Simulation summary

## SnBeAs₂(11-20) surface (R3m, No. 160), 3.9 Å film
LDA results
specific surface energy: 0.68 J/m2

## Cu3Au-type Rh₃Hf(111) surface, 9.0 Å film
PBEsol results
specific surface energy: 2.43 J/m2